{"compound": "Au4 Ba3 Sb2", "space_group": "C2/m, no. 12", "system": "antimony-121 Mössbauer spectra", "method": "r2SCAN+rVV10", "Sb isomer shift relative to InSb [mm/s]": 0.77, "eQV_zz(Sb) [mm/s]": 10.20, "Sb-site Vzz [×10²¹ V/m²]": -23.3, "quadrupole asymmetry parameter for antimony": 0.32}
{"compound": "Br4 O2 Pu1 Rb2", "space_group": "C2/m, no. 12", "method": "r2SCAN+U", "average volume per atom [Å³/atom]": 31.6}
{"compound": "Ba3 O9 V1 Zr2", "space_group": "C2/m, no. 12", "method": "r2SCAN+U", "electron DOS effective mass [m_e]": 4.4, "CB effective density of states at 300 K [per cm³]": 2.3e+20, "splitting between the lowest CB and the next like-spin CB [eV]": 0.00, "valence-band hole effective mass [m_e]": 5.0, "density-of-states mass md* for holes [m_e]": 5.2, "Nv at 300 K [per cm³]": 3e+20}
{"compound": "C10H22Cl4N2Pd", "space_group": "P21/c", "method": "r2SCAN+rVV10", "calculated bandgap energy [eV]": 2.18}
{"compound": "Ga2 Mg2 Sr1 Zn2", "space_group": "R-3m, no. 166", "method": "DFT-r2SCAN", "remark": "metallic, and in good metals electrons carry most of the heat", "Wiedemann–Franz electronic thermal conductivity at 300 K [W m⁻¹ K⁻¹]": 43, "Pugh's ratio B/G": 1.22, "compressional wave velocity [km/s]": 4.87, "shear sound velocity [km/s]": 3.05, "average elastic wave velocity vm [km/s]": 3.35, "Debye temp. [K]": 361, "minimum lattice thermal conductivity [W m⁻¹ K⁻¹]": 0.80}
{"compound": "Al1 Pd3 Zn3", "space_group": "R-3m, no. 166", "method": "DFT-r2SCAN", "⟨V_Bader⟩(Pd) [Å3]": 19.7, "⟨V_Bader⟩(Zn) [Å3]": 13.2, "⟨V_Bader⟩(Al) [Å3]": 8.8}
{"compound": "Pd5ZnSi", "space_group": "P4/mmm", "method": "DFT-r2SCAN", "average partial charge on palladium by Bader partitioning [e]": -0.32, "average partial charge on zinc by Bader partitioning [e]": 0.56, "average partial charge on silicon by Bader partitioning [e]": 1.04}
{"compound": "Ba2RhPdIn4", "space_group": "Amm2", "method": "DFT-r2SCAN", "reflectivity at 450 nm [%]": 48, "reflectivity at 550 nm [%]": 48, "reflectivity at 633 nm [%]": 51, "reflectivity at 650 nm [%]": 51}
{"compound": "Al1 Fe2 Ga1 Mn2 Ni2", "space_group": "P-4m2, no. 115", "method": "DFT-r2SCAN", "formation energy per atom [eV atom⁻¹]": -0.21}
{"compound": "Cu12Au3Zn", "space_group": "P4/mmm", "method": "DFT-r2SCAN", "⟨V_Bader⟩(Cu) [Å3]": 11.5, "⟨V_Bader⟩(Au) [Å3]": 18.0, "⟨V_Bader⟩(Zn) [Å3]": 11.8}
{"compound": "Br6 Cs3 La1", "space_group": "C2/c, no. 15", "method": "r2SCAN+rVV10", "electron DOS effective mass [m_e]": 21, "CB effective density of states at 300 K [per cm³]": 2.5e+21, "energy separation between the two lowest conduction bands [eV]": 0.00, "valence-band hole effective mass [m_e]": 8.4, "density-of-states mass md* for holes [m_e]": 6.8, "Nv at 300 K [per cm³]": 4.5e+20}
{"compound": "Ag4 Au3 In1", "space_group": "C2/m, no. 12", "method": "DFT-r2SCAN", "optical absorption per unit volume of a small spherical particle in water between 400 and 700 nm [μm²/μm³]": 27, "optical absorption per unit volume of a small spherical particle in water between 700 and 1350 nm [μm²/μm³]": 1.7}
{"compound": "orthogersdorffite (NiAsS)", "method": "DFT-r2SCAN", "formation energy per atom [eV atom⁻¹]": -0.38}
{"compound": "Br6 Na3 Sc1", "space_group": "P-31c, no. 163", "method": "r2SCAN+rVV10", "E_hull [meV per atom]": 13, "cohesive energy (E_coh) [eV atom⁻¹]": 3.50, "crystal density [g cm⁻³]": 3.40}
{"compound": "La1 Si5", "space_group": "C2/m, no. 12", "method": "DFT-r2SCAN", "ρλ product along the least favorable axis [×10⁻¹⁶ Ω m²]": 133}
{"compound": "YPt2GaGe", "space_group": "P4/nmm", "method": "DFT-r2SCAN", "number of 4d electrons per yttrium atom in filled states": 2.0, "centre of gravity of the occupied Y 4d states with respect to the Fermi energy [eV]": -2.82, "number of 5d electrons per platinum atom in filled states": 8.9, "centre of gravity of the occupied Pt 5d states with respect to the Fermi energy [eV]": -4.09, "number of 4s electrons per gallium atom in filled states": 1.2, "centre of gravity of the occupied Ga 4s states with respect to the Fermi energy [eV]": -7.37}